DFT results

At the DFT (r2SCAN) level, SrCu2As2 in No. 129 shows a density ρ of 6.51 g/cm³, a formation energy with respect to competing phases of -18 meV atom⁻¹, a cohesive energy of the solid of 3.67 eV per atom and a total density of states (TDOS) at E_F of 0.33 per eV per atom.
According to HSE06+D3, Mg2PoBr2 in R-3m has a calculated minimum vertical gap between the valence and conduction bands of 1.74 eV and a density ρ of 5.25 g/cm³.
According to r²SCAN+rVV10, Li3TlTiSe4 in No. 160 has a calculated minimum vertical gap between the valence and conduction bands of 2.57 eV.
According to DFT (r2SCAN), NaTbW2O8 in No. 1 has a density ρ of 7.41 g/cm³ and a formation energy with respect to competing phases of 7 meV atom⁻¹.
According to DFT (r2SCAN), LiBaSb in No. 194 has a static dielectric constant κ of 19.6.
According to r²SCAN with independent particles and HSE06's gap, defect chalcopyrite CdAl2Se4 in I-4 has an independent-particle electronic dielectric constant of 5.55, an Abbe number of 13.8, a difference in optical absorption threshold between polarizations of 0.02 eV, a theoretical maximum solar cell efficiency for a film 500 nm thick of 3.3 % and an optical absorption coefficient α at 589 nm of 0.00 per μm.
At the DFT (r2SCAN) level, CmCl3 in No. 176 shows a density ρ of 5.83 g/cm³, a formation energy with respect to competing phases of -313 meV atom⁻¹ and a cohesive energy of the solid of 4.47 eV per atom.
At the r²SCAN+rVV10 level, CoPdTe4 in No. 12 shows a density ρ of 7.94 g/cm³, a formation energy with respect to competing phases of 8 meV atom⁻¹, a cohesive energy of the solid of 3.50 eV per atom and a total density of states (TDOS) at E_F of 0.31 per eV per atom.
According to DFT (r2SCAN), CaTaN2 in P4/nmm has a density ρ of 6.96 g/cm³, a cohesive energy of the solid of 6.09 eV per atom and a total density of states (TDOS) at E_F of 0.53 per eV per atom.
At the r²SCAN+rVV10 level, BaRhH2 in No. 63 shows a transport spin polarization (negative if minority spins dominate) of 0.0 %, an rms Fermi velocity of 6.07 10⁵ m/s, a ħω_p (minimum over directions) of 1.64 eV, a product of bulk resistivity and electron mean free path of 31.0 10⁻¹⁶ Ω m², a ρ × λ (best axis) of 13.7 10⁻¹⁶ Ω m² and a resistivity × electron MFP, worst axis of 92.9 10⁻¹⁶ Ω m².
At the DFT (r2SCAN) level, half-Heusler MgNiSb in No. 216 shows a calculated bandgap energy of 0.00 eV.
At the DFT (r2SCAN) level, LaCrO3 in No. 62 shows an electron band mass of 1.03 m_e.
At the DFT (r2SCAN) level, ScRhH3 in Imma shows a magnetic moment of 0.00 Bohr magnetons per atom.
According to DFT (r2SCAN), YPd3Si2 in No. 74 has a magnetic moment of 0.00 Bohr magnetons per atom.
According to r²SCAN+rVV10, CsAlSbI7 in No. 8 has a formation energy from the elements of -0.82 eV per atom.
According to r²SCAN+rVV10, CsNaPdSb2 in No. 63 has a magnetic moment of 0.00 Bohr magnetons per atom.
According to r²SCAN+rVV10, LuAgCd3Se5 in No. 156 has a magnetic moment of 0.00 Bohr magnetons per atom.
According to DFT (r2SCAN), BaNd2S4 in No. 122 has a formation energy from the elements of -2.38 eV per atom.
According to DFT (r2SCAN), ThPtSb in P63mc has a density ρ of 12.13 g/cm³, a formation energy with respect to competing phases of 126 meV atom⁻¹, a cohesive energy of the solid of 5.86 eV per atom and a total density of states (TDOS) at E_F of 0.48 per eV per atom.
At the DFT (r2SCAN) level, Rb2Po2O5 in Ima2 shows a formation energy from the elements of -1.28 eV per atom.
At the r²SCAN+rVV10 level, PbPdF4 in No. 140 shows a cell volume per atom of 15.4 Å³/atom.
According to DFT (PBE), CaPt3Si2 in No. 191 has a cell volume per atom of 17.4 Å³/atom.
According to optB86b-vdW, Sr2SF2 in No. 164 has a calculated bandgap energy of 3.45 eV.
At the DFT (r2SCAN) level, perovskite CsCaCl3 shows a density ρ of 2.93 g/cm³, a formation energy with respect to competing phases of -17 meV atom⁻¹ and a cohesive energy of the solid of 3.95 eV per atom. When it is measured, the density is 2.9 g/cm³.